First-principles data

MACE-MPA-0 (machine-learned potential) predicts that SnGeSi$_{2}$O$_{8}$ (Pmmm, no. 47) has a ΔE$_{f}$ of -2.1 eV per atom.

PBEsol predicts that the tin lead telluride Sn$_{2}$PbTe$_{3}$ (P-3m1, no. 164) has a ΔE$_{f}$ of -0.3 eV per atom.

SCAN gives Ba3HfNb2O9 (P4/mmm) (remark: doubtful: it includes the strain energy of another functional's geometry) a ΔE$_{f}$ of -3.3 eV per atom.

PET-OMat-S (machine-learned potential) gives Nb$_{3}$Al$_{5}$ intermetallic (Pmmm, no. 47) a ΔE$_{f}$ of -0.3 eV per atom.

PBEsol predicts that PbZrO3 (Pnma) (remark: doubtful: it includes the strain energy of another functional's geometry) has a ΔE$_{f}$ of -2.5 eV per atom.

PBE gives NdFe4Sn2 (I4/mcm) a ΔE$_{f}$ of -0.1 eV per atom.

PBEsol gives CuBSe2 (P3m1) (remark: doubtful: it includes the strain energy of another functional's geometry) a ΔE$_{f}$ of 0.1 eV per atom.

SevenNet-0 (machine-learned potential) gives Ni$_{5}$Cu$_{3}$Al$_{4}$ intermetallic (P3m1, no. 156) a ΔE$_{f}$ of -0.4 eV per atom.

PBE+U gives NaFe3O2F6 (P21/c) a ΔE$_{f}$ of -2.5 eV per atom.

SevenNet-0 (machine-learned potential) predicts that NbMoNi$_{6}$ intermetallic (P-6m2, no. 187) has a ΔE$_{f}$ of -0.2 eV per atom.

PBE gives the barium hafnium lead oxide Ba$_{3}$HfPb$_{2}$O$_{9}$ (P4/mmm, no. 123) a ΔE$_{f}$ of -2.2 eV per atom.

PBEsol gives the iridium platinum nickel silicide IrPt$_{2}$NiSi$_{4}$ (Pm, no. 6) a ΔE$_{f}$ of -0.7 eV per atom.

PBE gives the platinum palladium silicide Pt$_{3}$PdSi$_{4}$ (Pm, no. 6) a ΔE$_{f}$ of -0.6 eV per atom.

PBE+SOC gives Al$_{4}$AsP$_{3}$ (P-43m, no. 215) (remark: doubtful: it includes the strain energy of another functional's geometry) a ΔE$_{f}$ of -0.6 eV per atom.

PBEsol predicts that Zn$_{3}$MgS$_{3}$Te (P3m1, no. 156) has a ΔE$_{f}$ of -0.8 eV per atom.

r2SCAN gives LaYAl2O6 (P4/mmm) (remark: doubtful: it includes the strain energy of another functional's geometry) a ΔE$_{f}$ of -3.6 eV per atom.

PBE predicts that the scandium indium yttrium nitride Sc$_{2}$InYN$_{4}$ (P4/mmm, no. 123) has a ΔE$_{f}$ of -1.2 eV per atom.

rev-vdW-DF2 gives the titanium tin selenide TiSnSe$_{4}$ (P2/m, no. 10) a ΔE$_{f}$ of -0.7 eV per atom.

PET-OMat-S (machine-learned potential) gives Pb$_{2}$SSe (Amm2, no. 38) (remark: doubtful: it includes the strain energy of another functional's geometry) a ΔE$_{f}$ of -0.5 eV per atom.

SevenNet-0 (machine-learned potential) gives the cobalt iridium silicide Co$_{2}$IrSi$_{6}$ (I4/mmm, no. 139) a ΔE$_{f}$ of -0.5 eV per atom.

PBE+D3 predicts that LiHN$_{2}$O$_{6}$ (R32, no. 155) has a ΔE$_{f}$ of 0.9 eV per atom.

PET-OMat-S (machine-learned potential) gives Al$_{2}$GaInSc$_{2}$N$_{6}$ (P1, no. 1) a ΔE$_{f}$ of -0.9 eV per atom.

PET-OMat-S (machine-learned potential) predicts that TaHfCN (P3m1) has a ΔE$_{f}$ of -0.8 eV per atom.

PBE+D3 gives Au$_{3}$AgIn intermetallic (P3m1, no. 156) a ΔE$_{f}$ of 0.0 eV per atom.